Simulation summary

DFT-r2SCAN run on intermetallic Sc3TiNi4 (#123) finished: interband ε_2 at 0.5 eV = 96, interband ε_2 at 0.75 eV = 33, interband ε_2 at 1 eV = 20, interband ε_2 at 1.25 eV = 11, interband ε_2 at 1.5 eV = 9.0, interband ε_2 at 2 eV = 8.2